Computed values

K<sub>2</sub>SiSeS<sub>2</sub> (C2/m)
functional: HSE06
calculated bandgap: 3.53 eV

Cs<sub>2</sub>Rb<sub>2</sub>HgSb<sub>2</sub> (R-3m)
functional: r2SCAN+rVV10
calculated bandgap: 1.16 eV

Y<sub>2</sub>IrCu (Fm-3m)
functional: r2SCAN
calculated bandgap: 0.00 eV

MnV<sub>5</sub>(PO<sub>4</sub>)<sub>6</sub> (P1)
functional: HSE06
calculated bandgap: 0.80 eV

Np<sub>2</sub>H<sub>2</sub>BrCl<sub>3</sub> (Pm)
functional: HSE06
calculated bandgap: 3.37 eV

Tl<sub>2</sub>CeSmS<sub>4</sub> (P2/m)
functional: HSE06
remark: 4f levels left out
calculated bandgap: 2.30 eV

NaSbH<sub>2</sub>Cl<sub>8</sub> (C2/m)
functional: HSE06
calculated bandgap: 3.42 eV

Ca<sub>2</sub>Rh<sub>3</sub>AlSi<sub>4</sub> (P-4m2)
functional: HSE06
calculated bandgap: 0.00 eV

K<sub>3</sub>SrMn<sub>2</sub>Cl<sub>9</sub> (P-3m1)
functional: HSE06
calculated bandgap: 5.41 eV

EuGd<sub>2</sub>BeO<sub>5</sub> (P2<sub>1</sub>/c)
functional: r2SCAN
calculated bandgap: 0.88 eV

PbO<sub>2</sub> (I4/m)
functional: HSE06
calculated bandgap: 1.38 eV
lab value: PbO2 (β, P42/mnm): optical gap 1.7 eV

ordered YAs<sub>0.75</sub>P<sub>0.25</sub> (Cmmm)
functional: r2SCAN
calculated bandgap: 0.00 eV

Rb<sub>4</sub>CaU<sub>3</sub>S<sub>12</sub> (Im-3m)
functional: HSE06
calculated bandgap: 1.27 eV

C13H6O4S5 (Cm)
functional: HSE06
calculated bandgap: 2.80 eV

BaGdCuSeS2 (Cmcm)
functional: r2SCAN+rVV10
calculated bandgap: 1.38 eV

Li<sub>2</sub>PaPuO<sub>6</sub> (R-3)
functional: HSE06
calculated bandgap: 2.89 eV